First-principles data

Within PET-OMat-S (machine-learned potential), GdRbS2 (R-3m, #166) is found to have a highest zone-centre vibration of the computed cell of 255.1 cm⁻¹.

Within PET-OMAD-S (machine-learned potential), Ba3SrAg4Se6 (Cm, #8) (remark: without LO-TO splitting) is found to have a highest zone-center phonon of 171 cm⁻¹.

Within HSE06, VWGe4 (C2/m) (remark: without LO-TO splitting) is found to have a highest zone-center phonon of 285 cm⁻¹.

Within optB88-vdW, Mg2AgAl (P6_3/mmc, #194) (at the lattice parameters of Mg2PdAl) is found to have a density of states within about 0.2 eV of the Fermi level of 0.277 states/eV per atom.

Within PET-OMAD-S (machine-learned potential), RuAl3 (Pm-3n, #223) is found to have a shear modulus (Hill average) of 63.24 GPa, a Young's modulus (Hill average) of 165.5 GPa, an elastic constant C11 of 313.1 GPa, an elastic constant C12 of 59.73 GPa, an elastic constant C44 of 38.12 GPa and a Poisson's ratio (Hill average) of 0.309.

PbLa2TiO6 (R-3, #148) was studied in LDA, where its calculated band gap equals 2.1 eV.

Pb4CdTe2Se3 (Cm, #8) was studied in r²SCAN, where its mean distance from Te to its 6 nearest neighbours equals 3.205 Å and its mean distance from Se to its 6 nearest neighbours equals 3.120 Å.

Within r²SCAN, YCo2Ge2 (Fmmm, #69) is found to have a density of states within about 0.4 eV of the Fermi level of 0.605 states/eV per atom.

Within r²SCAN, Cd4SiGeO8 (F-43m, #216) (remark: without LO-TO splitting) is found to have a highest zone-center phonon of 795 cm⁻¹.

Within r²SCAN, GaAl4N2Sb3 (I-4m2, #119) is found to have a formation energy of -0.2 eV per atom.

Within TPSS, Pb6S2Te3Se (Amm2, #38) (remark: doubtful: it includes the strain energy of another functional's geometry) is found to have an energy of mixing from Pb3SSe2 and Pb3STe2 in the I4/mmm structure of 13.58 meV/atom.

ZrNb3C2N2 (P3m1, #156) (at the lattice parameters of TaNb3C2N2) was studied in r²SCAN, where its phonon-limited resistivity at 300 K equals 72 μΩ cm.

K3TaSeTe3 (R3m, #160) (under uniaxial strain of +1.6% in the [1-100] direction) was studied in DD-r²SCANH, where its calculated smallest direct gap equals 2.753 eV.

Ru5Cu (P-62m) (on the lattice of Ru5Pt) was studied in PBEsol, where its resistivity times mean free path, ρλ (along c) equals 9.057 10⁻¹⁶ Ω m².

Within PBEsol, GaAlS2 (Pnma, #62) is found to have a static dielectric constant of 19.

Within PBEsol, TiSi2C3 (P3m1, #156) ((10-10) biaxial strain, ε = +0.5%) (remark: without LO-TO splitting) is found to have a highest zone-center phonon of 807 cm⁻¹.

Within PET-MAD-S 1.6 (machine-learned potential), KAcSnPbSe4 (I-4m2) is found to have a highest zone-centre vibration of the computed cell of 199.5 cm⁻¹.

HfV2C (Cmmm, #65) (at the lattice parameters of HfTi2C) was studied in HSE06, where its magnetic moment equals 0.2 μB per atom.

Au3GaBi2 (I4/mmm, #139) was studied in optB88-vdW, where its density of states within about 0.2 eV of the Fermi level equals 0.415 states/eV per atom.

Within PBEsol, Hf2GePtS8 (C2/m, #12) is found to have a volume of 21 Å³ per atom.

Within HSE06, Cs2PtF2Br2 (Pmm2, #25) is found to have a volume of 33 Å³ per atom.

BeHgCdTe3 (Imm2) was studied in HSE06, where its formation energy equals -0.4 eV per atom.

Within HSE12, VWRhAu (Pmmm, #47) is found to have a transverse speed of sound in a polycrystal of 2.976 km/s and an elastic Debye temperature of 404.9 K.

Within PET-OMat-S (machine-learned potential), CuAgCdSnS2Te2 (C2, #5) is found to have a lowest optical phonon at the zone centre (negative if imaginary) of 35.54 cm⁻¹.